DFT results

At the r2SCAN+U level, KCrMo2O8 [P-3m1, trigonal] shows a total magnetic moment per atom of 0.0 μ_B/atom. At the r2SCAN shifted to the HSE06 gap level, Sr4TiRuO8 [Cmmm, orthorhombic] shows a refractive index along the a axis at 589 nm of 2.21, a b-axis refractive index at 589 nm of 2.24 and a refractive index n in the crystallographic c direction at λ = 589 nm of 2.21.